Rb3MnFe2F9 (P4/mmm); r2SCAN; magnetization M 0.33 μB/atom
Ba2Pd2Ag (C2/c), on the lattice of Sr2Pd2Ag; MACE-MPA-0 (machine-learned potential); Voigt–Reuss–Hill shear modulus 19.93 GPa; Hill Young's modulus EH 53.87 GPa; VRH Poisson's ratio 0.352; vL (polycrystal) 3.340 km/s; polycrystalline transverse sound velocity 1.598 km/s; Debye temperature (elastic) 182.2 K
Bi2ScS4Cl (C2/m), at 1.5 GPa; r2SCAN; mean atomic volume 22.7 Å3/atom
Ba2RuPdZn (Imm2); MACE-MPA-0 (machine-learned potential); mean atomic volume 26.1 Å3/atom
PbZn2SnS4 (Pmmm); LDA; density of states within about 0.2 eV of the Fermi energy 0.209 states/eV per atom
BaIrPb (P4/nmm); AM05; density of states within about 0.2 eV of the Fermi energy 0.820 states/eV per atom
Ba4AsS3 (Pm-3m); MS2; density of states within about 0.2 eV of the Fermi energy 0.520 states/eV per atom
RbHg2ScTe4 (I222), shear strain of +1.5% between the [010] and [100] directions; MACE-MPA-0 (machine-learned potential); strain energy per atom 0.258 meV atom⁻¹; shear stress component 0.128 GPa
ordered Sc0.8Ga0.2N (I-4m2), at the lattice parameters of In4GaN5; HSE06; calculated E_gap 3.35 eV
Fe14AlSn (Cmmm), -2% biaxial strain in the (010) plane; PBEsol+DMFT; highest long-lived on-site d-electron moment in the paramagnetic (PM) phase 2.084 Bohr magnetons; maximum instantaneous local moment of a d shell 2.464 Bohr magnetons
Ni2Cu2Al3 (I4mm); r2SCAN; density of states within about 0.2 eV of the Fermi energy 0.328 states/eV per atom
SrBi2O6 (P-31m), at 7.5 GPa; HSE06@PBE; calculated lowest direct bandgap 3.084 eV
TiNi6Ga (P4/mmm), shear strain of +3.6% between the [100] and [001] directions; r2SCAN; average nearest-neighbor distance 2.455 Å; shortest Ti–neighbor distance in the first coordination shell 2.473 Å; first-shell Ti bond distance (max.) 2.558 Å
Pt2PdTeSe5 (Cm); MACE-MPA-0 (machine-learned potential) (remark: doubtful: it relaxed to a cell whose proportions differ from the given one's by over 8%); Voigt–Reuss–Hill shear modulus 17.35 GPa; Hill Young's modulus EH 46.18 GPa; VRH Poisson's ratio 0.331; vL (polycrystal) 2.906 km/s; polycrystalline transverse sound velocity 1.462 km/s; Debye temperature (elastic) 171.2 K
Hf3Pt5 (Pbam); BLYP; mean atomic volume 18.6 Å3/atom
ScHSSe (Cmc21), (010) biaxial strain, ε = +2%; r2SCAN+D3(BJ); calculated E_gap 1.41 eV
MgGa2GeO6 (R-3); r2SCAN+rVV10; optical transition energy (median) 11.16 eV
Zr4CrFe3 (P4/mmm); PET-OMat-S (machine-learned potential); bulk modulus K 139 GPa
Hf5N4 (I4/m); r2SCAN; mean atomic volume 12.7 Å3/atom
Ga4AlPN6 (R3); PET-OMat-S+D3(BJ) (machine-learned potential); bulk modulus K 159 GPa
PdP2F12 (P-1); r2SCAN+rVV10; density ρ 3.812 g/cm³; average nearest-neighbor distance 1.649 Å; a-axis lattice constant 4.922 Å; b-axis length 5.021 Å; unit cell dimension c 8.061 Å; average nearest-neighbor distance at the 6-coordinate P site 1.636 Å
Sr2TeSe2 (I4/mmm); PBEsol; strong-absorption edge at α = 10 × 10⁴ cm⁻¹ 1.900 eV; reflectance (589 nm) 32.45 %; refractive index at 589 nm 3.545; extinction coefficient at 589 nm 0.580; refractive index at 193 nm 1.649; extinction coefficient at 193 nm 1.727
Ag3GeS4 (Pmn21); PET-MAD-S 1.6 (machine-learned potential); lowest zone-center optical phonon frequency (negative if imaginary) 23.50 cm⁻¹
SrRu2GeAs (Cm); LDA; density of states within about 0.4 eV of the Fermi energy 0.486 states/eV per atom
Ag3Sn (P63/mmc), (10-10) biaxial strain, ε = -0.8%; r2SCAN; unit cell dimension c 4.746 Å; density ρ 9.784 g/cm³; average nearest-neighbor distance 2.933 Å; shortest Sn–neighbor distance in the first coordination shell 2.965 Å; first-shell Sn bond distance (max.) 3.037 Å; strain perpendicular to the (10-10) plane 1.055 % [experiment: unstrained Ag3Sn (Pmmn): density 9.83 g/cm³ (aged filings)]
CsUO3Br (P21/m); PET-MAD-S 1.6 (machine-learned potential); mean atomic volume 24.2 Å3/atom
C6H18Cr2N12 (R-3), under uniaxial strain of -0.8% in the [1-100] direction; r2SCAN+rVV10 (remark: doubtful); hole effective mass mh* harmonically averaged over directions 6.259 mₑ
SrCF (C2/m), (001) biaxial strain, ε = -3%; PBEsol; mean atomic volume 16.7 Å3/atom
MnFeGe2 (P4/mmm), P4/mmm site ordering, fraction of unlike pairs = 67%; PET-OMat-S (machine-learned potential); mean atomic volume 12.3 Å3/atom
Pb5HgSe6 (C2/m); GFN1-xTB (tight binding) (remark: without LO-TO splitting); top zone-centre optical mode 184 cm⁻¹
Mn2CoSn (F-43m); OFR2; density of states within about 0.2 eV of the Fermi energy 1.200 states/eV per atom; average vF 2.290 10⁵ m/s; spin polarization near the Fermi level -57.76 %; largest atomic spin magnetic moment 3.198 Bohr magnetons
LaGaN2 (P3121), under uniaxial strain of -3.6% in the [0001] direction; mBJ; calculated E_gap 3.46 eV